First-principles data

| Formula | Space group | System | Functional | Remark | Result |
|---|---|---|---|---|---|
| Sc5RhGa4 | P4/mmm, #123 | - | HSE06 | - | calculated energy gap 0.00 eV |
| Na2CdSiSe4 | I-42m, #121 | - | HSE06 | - | formation energy per atom -0.88 eV atom⁻¹ |
| Pd5PtSn8 | P2/m, #10 | - | MACE-MPA-0 (machine-learned potential) | - | polycrystalline shear wave velocity 1.599 km s⁻¹; Debye temperature from elastic constants 191.4 K |
| SrInGaO4 | Imma | - | HSE06 | - | calculated energy gap 3.38 eV |
| PtSbAs | P213 | - | revTPSS | doubtful: it includes the strain energy of another functional's geometry | formation energy per atom -0.47 eV atom⁻¹ |
| Pt2Ni3Cu | P4/mmm, #123 | - | PBEsol | - | polycrystalline shear wave velocity 2.568 km s⁻¹; Debye temperature from elastic constants 372.1 K |
| Mg3Y3IrZn2 | P31m | neutral C interstitial, 27-atom cell, from the pure elements | r2SCAN | - | formation energy E_f 0.10 eV |
| In3Ga2P2As3 | Cm | neutral In-on-Ga antisite (next to 3 As and 1 P), 30-atom cell, from the pure elements | HSE06 | - | formation energy E_f 0.27 eV |
| CsYHgSe3 | Cmcm, #63 | (1 1 0) slab, 4.1 Å slab | HSE06 | - | IP 5.37 eV |
| Ru3Pd3Al4Ga2 | C2/m, #12 | - | PBEsol | - | volume per atom 13.7 Å3/atom |
| Cu2HgSiS4 | I-42m, #121 | - | LDA | - | calculated energy gap 0.59 eV |
| AuAg12Sn3 | Amm2 | Ga substituting for Sn (site 1 of 2), 1 in 6 | HSE06 | - | N(E) within ~0.4 eV of EF 0.256 states/eV per atom |
| Mg2LaY2 | Cmcm, #63 | (0 0 1) slab, 5.5 Å slab | r2SCAN | - | γ_surf 0.90 J m-2 |
| Ra2TlTaO6 | Fm-3m, #225 | (1 1 0) slab, 12.0 Å slab | r2SCAN | doubtful: the cell isn't fully relaxed | calculated energy gap 0.80 eV |
| HfTa2Nb3C6 | P3m1 | neutral Ta vacancy (site 1 of 2), 48-atom cell | HSE06 | - | N(E) within ~0.4 eV of EF 0.242 states/eV per atom |
| wolframite-type gallium orthotantalate | - | bismuth atom occupying a tantalum lattice site, substituted fraction x = 1/8 | SevenNet-l3i5 (machine-learned potential) | - | ΔE_sub 7.71 eV |
| Cu4Zn3 | R-3, #148 | gallium atom occupying a zinc lattice site, substituted fraction x = 1/12 | WC | doubtful: it includes the strain energy of another functional's geometry | ΔE_sub -0.07 eV |
| In4AlAs3Sb2 | P1 | - | HSEsol | - | calculated energy separation between the highest filled and lowest empty states 0.154 eV |
| Zr3CoSi2 | Pnma, #62 | (0 0 1) slab, 10.3 Å slab | GAM | - | work function 3.84 eV |
| Ca4Mg | P-421c, #114 | (0 0 1) slab, 7.7 Å slab | PBEsol | doubtful: the k-mesh, or the interpolation on it, may be too coarse | work function 2.75 eV |
| Sr3Ag2Ga7 | C2/m, #12 | - | PBEsol | - | N(E) within ~0.4 eV of EF 0.381 states/eV per atom |
| CdInPSe | - | (11-20) film, about 8 Å thick (on the ordered crystal's own axes), with As for the outermost P | HSE06 | - | conduction band minimum below the vacuum level 3.73 eV |
| stibnite diantimony trisulfide | Pnma, #62 | tungsten atom occupying an antimony lattice site (5-fold site), substituted fraction x = 1/16 | r2SCAN+rVV10 | doubtful | max. atomic spin moment ms 1.627 μ_B |
| BaRh2Zn | R3m | neutral Rh-on-Zn antisite, 32-atom cell | r2SCAN | - | mean outward NN displacement Δr around the defect 0.033 Å; maximum host-atom displacement 0.105 Å |